* amorphous indium-gallium oxide (3:1 In:Ga), O atom (bonded to 2 In and 1 Ga; 1.89 Å from the defect) at interstitial H (charge +1; as a hydroxyl; nearest metals In at 2.4 Å, Ga at 2.6 Å, In at 2.7 Å, In at 2.9 Å and Ga at 3.2 Å): HSE06 on r²SCAN geometries (remark: such values missed their lab check; a learned potential made the glass) quadrupole coupling C_Q of ¹⁷O 2.88 MHz
* amorphous In-Ga-Zn oxide (In:Ga:Zn = 3:2:1), O atom (bonded to 2 In and 1 Ga at 1.81 to 2.15 Å), defect-free, quenched sample 2: r²SCAN with semicore states (remark: such values missed their lab check; a learned potential made the glass) quadrupole coupling C_Q of ¹⁷O 4.15 MHz
* amorphous indium gallium zinc oxide with an atomic ratio of In:Ga:Zn = 4:2:3, O atom (bonded to 3 In and 1 Zn; 2.87 Å from the defect) at an O vacancy holding two H (charge +2; as one H on metal and a hydroxyl; the missing O was bonded to 2 In and 2 Ga; nearest metals Ga at 1.8 Å, Ga at 2.2 Å, In at 2.4 Å, In at 2.5 Å and Zn at 3.5 Å): r²SCAN (remark: such values missed their lab check; a learned potential made the glass) quadrupole coupling C_Q of ¹⁷O -2.14 MHz, field-gradient asymmetry η 0.51
* amorphous gallium-zinc oxide (1:1 Ga:Zn), O atom (bonded to 1 Ga and 2 Zn at 1.85 to 1.94 Å), melt-quench model no. 2, without defects: r²SCAN (remark: such values missed their lab check; a learned potential made the glass) quadrupole coupling C_Q of ¹⁷O 5.15 MHz, field-gradient asymmetry η 0.22
* amorphous indium gallium zinc oxide with an atomic ratio of In:Ga:Zn = 2:1:1, O atom (neighbours Ga at 1.84 Å (which has 4 O), In at 2.13 Å (6 O), In at 2.19 Å (6 O); 2.58 Å from the defect) at interstitial H (charge -1; as H on metal; nearest metals In at 1.8 Å, Ga at 2.6 Å, Zn at 2.7 Å, Zn at 2.7 Å and In at 2.7 Å): r²SCAN (remark: such values missed their lab check; a learned potential made the glass; usually not the lowest form at this charge; includes a lasting rearrangement of the glass) quadrupole coupling C_Q of ¹⁷O 4.48 MHz, field-gradient asymmetry η 0.80
* amorphous indium gallium zinc oxide with an atomic ratio of In:Ga:Zn = 10:1:1, O atom (bonded to 3 In at 2.09 to 2.21 Å), melt-quench model no. 3, without defects: r²SCAN with semicore states (remark: such values missed their lab check; a learned potential made the glass) quadrupole coupling C_Q of ¹⁷O -4.17 MHz
* amorphous indium gallium zinc oxide with an atomic ratio of In:Ga:Zn = 5:1:3, O atom (bonded to 2 In, 1 Ga and 1 Zn; 2.83 Å from the defect) at interstitial H (charge -1; as a hydroxyl; nearest metals Ga at 2.4 Å, In at 2.4 Å, In at 2.7 Å, Ga at 2.9 Å and In at 2.9 Å): LAK on r²SCAN geometries (remark: such values missed their lab check; a learned potential made the glass; the structure isn't a minimum in HSE06; metals trap two of the electrons, and in HSE06 such forms are almost never as stable as charge +1; includes a lasting rearrangement of the glass) quadrupole coupling C_Q of ¹⁷O 3.91 MHz
* amorphous InGaZnO4, O atom (bonded to 1 Ga and 2 Zn; 3.62 Å from the defect) at interstitial H (charge -1; as a hydroxyl; nearest metals In at 2.6 Å, Zn at 2.6 Å, Ga at 2.7 Å, Ga at 2.8 Å and In at 3.0 Å): LAK on r²SCAN geometries (remark: such values missed their lab check; a learned potential made the glass; metals trap two of the electrons, and in HSE06 such forms are almost never as stable as charge +1; includes a lasting rearrangement of the glass; the sign means little, as η is near 1) quadrupole coupling C_Q of ¹⁷O -3.04 MHz
* amorphous In-Ga-Zn oxide (In:Ga:Zn = 1:1:4), O atom (bonded to 1 In and 3 Zn; 3.90 Å from the defect) at interstitial H (charge -1; as H on metal; nearest metals In at 1.8 Å, In at 2.0 Å, Zn at 3.0 Å, Zn at 3.0 Å and Zn at 3.2 Å): LAK on r²SCAN geometries (remark: such values missed their lab check; a learned potential made the glass; usually not the lowest form at this charge; includes a lasting rearrangement of the glass) quadrupole coupling C_Q of ¹⁷O 2.35 MHz
* amorphous indium-gallium oxide (2:1 In:Ga), O atom (bonded to 1 In and 2 Ga; 3.81 Å from the defect) at interstitial H (charge -1; as H on metal; nearest metals Ga at 1.5 Å, Ga at 2.6 Å, Ga at 2.9 Å, In at 2.9 Å and In at 3.3 Å): LAK on r²SCAN geometries (remark: such values missed their lab check; a learned potential made the glass; usually not the lowest form at this charge; includes a lasting rearrangement of the glass) quadrupole coupling C_Q of ¹⁷O 5.37 MHz
* amorphous indium gallium zinc oxide with an atomic ratio of In:Ga:Zn = 1:3:2, O atom (bonded to 1 In, 1 Ga and 1 Zn; 3.56 Å from the defect) at interstitial H (charge +1; as a hydroxyl; nearest metals Zn at 2.2 Å, Zn at 2.4 Å, Ga at 2.4 Å, Zn at 2.5 Å and Zn at 2.5 Å): LAK on r²SCAN geometries (remark: such values missed their lab check; a learned potential made the glass) quadrupole coupling C_Q of ¹⁷O 4.77 MHz
* amorphous indium-gallium oxide (1:1 In:Ga), O atom (bonded to 1 In and 2 Ga; 2.71 Å from the defect) at an O vacancy holding one H (charge +1; as H on metal; the missing O was bonded to 1 In and 2 Ga; nearest metals Ga at 1.7 Å, In at 2.2 Å, Ga at 2.8 Å, In at 3.4 Å and Ga at 3.6 Å): LAK on r²SCAN geometries (remark: such values missed their lab check; a learned potential made the glass; includes a lasting rearrangement of the glass) quadrupole coupling C_Q of ¹⁷O 4.18 MHz
* amorphous Ga-Zn oxide (Ga:Zn = 5:1), O atom (bonded to 3 Ga; 2.91 Å from the defect) at interstitial H (charge +1; as a hydroxyl; nearest metals Ga at 2.4 Å, Zn at 2.4 Å, Ga at 2.6 Å, Ga at 3.1 Å and Ga at 3.2 Å): HSE06 on r²SCAN geometries (remark: such values missed their lab check; a learned potential made the glass) quadrupole coupling C_Q of ¹⁷O 6.09 MHz
* amorphous indium-zinc oxide (1:3 In:Zn), O atom (bonded to 2 In and 1 Zn; to 2 In and 2 Zn without the defect; 2.58 Å from the defect) at an O vacancy holding two H (charge 0; as two H on metals; the missing O was bonded to 2 In and 2 Zn; nearest metals Zn at 1.9 Å, Zn at 2.3 Å, In at 2.4 Å, In at 2.6 Å and Zn at 2.7 Å): LAK on r²SCAN geometries (remark: such values missed their lab check; a learned potential made the glass; includes a lasting rearrangement of the glass) quadrupole coupling C_Q of ¹⁷O 4.50 MHz
* amorphous indium gallium zinc oxide with an atomic ratio of In:Ga:Zn = 1:1:2, O atom (bonded to 2 In and 1 Zn at 1.91 to 2.26 Å), melt-quench model no. 1, without defects: r²SCAN (remark: such values missed their lab check; a learned potential made the glass) quadrupole coupling C_Q of ¹⁷O 3.68 MHz, field-gradient asymmetry η 0.61
* amorphous gallium-zinc oxide (2:1 Ga:Zn), O atom (of a hydroxyl; neighbours Ga at 1.90 Å (which has 4 O), Zn at 1.99 Å (4 O), Zn at 2.19 Å (4 O); H at 1.005 Å; 1.01 Å from the defect) at interstitial H (charge -1; as a hydroxyl; nearest metals Ga at 2.4 Å, Zn at 2.4 Å, Ga at 2.7 Å, Ga at 2.9 Å and Ga at 2.9 Å): HSE06 on r²SCAN geometries (remark: such values missed their lab check; a learned potential made the glass; metals trap two of the electrons, and in HSE06 such forms are almost never as stable as charge +1; includes a lasting rearrangement of the glass) quadrupole coupling C_Q of ¹⁷O -4.12 MHz, field-gradient asymmetry η 0.86